DFT results

the initial complex of HfH<sub>3</sub>(CH<sub>3</sub>O) with AlH<sub>3</sub> on the gas-phase ligand-exchange pathway to HfH<sub>4</sub> + AlH<sub>2</sub>(CH<sub>3</sub>O) (singlet) was studied in ωB97X-D3(BJ), where its MBO of the extra H–Al bond between the two reactants equals 0.61 and its sum of Hirshfeld charges on the atoms of the first reactant equals -0.07 e.

the NbH<sub>4</sub>F···AlH<sub>2</sub>F product complex formed by gas-phase ligand exchange between NbH<sub>3</sub>F<sub>2</sub> and AlH<sub>3</sub> (singlet) was studied in ωB97X-D3(BJ), where its MBO of the extra H–Al bond between the two reactants equals 0.43 and its sum of Hirshfeld charges on the atoms of the first reactant equals -0.15 e.